First-principles data

| compound | system | functional | remark | result |
|---|---|---|---|---|
| amorphous In-Ga oxide (In:Ga = 1:5) | Ga atom (neighbours O at 1.82, 1.83, 1.83 and 1.84 Å; nearest metal Ga at 2.83 Å; 2.02 Å from the defect) at an O vacancy (charge +2; the missing O was bonded to 3 Ga; nearest metals Ga at 2.0 Å, Ga at 2.0 Å, Ga at 2.3 Å, Ga at 2.8 Å and Ga at 3.0 Å) | HSE06 on r2SCAN geometries | such values missed their lab check; a learned potential made the glass | nuclear quadrupole coupling constant C_Q of ⁷¹Ga 24.3 MHz; quadrupole asymmetry parameter η 0.65 |
| Ga-Zn-O in the amorphous phase (Ga:Zn at. ratio 5:1) | Ga atom (bonded to 4 O; 2.02 Å from the defect) at an O vacancy (charge +2; the missing O was bonded to 3 Ga; nearest metals Ga at 1.5 Å, Ga at 2.0 Å, Ga at 2.8 Å, Ga at 3.0 Å and Ga at 3.4 Å) | LAK on r2SCAN geometries | such values missed their lab check; a learned potential made the glass | nuclear quadrupole coupling constant C_Q of ⁷¹Ga 24.2 MHz |